{"formula": "Cu3Au-type MnPt3", "case": "Co_Mn defect, 11.1% Co", "xc": "r2SCAN", "electronic density of states near the Fermi level (within about 0.4 eV) [states/eV per atom]": 0.682, "spin polarization ratio near the Fermi energy [%]": 7.06, "net spin magnetisation per cell [μ_B]": 40.48, "maximum site-projected spin moment [μ_B]": 4.060}
{"formula": "Zr5TiPd10", "sg": "I4mm, No. 107", "xc": "HSE06", "electronic density of states near the Fermi level (within about 0.4 eV) [states/eV per atom]": 0.440}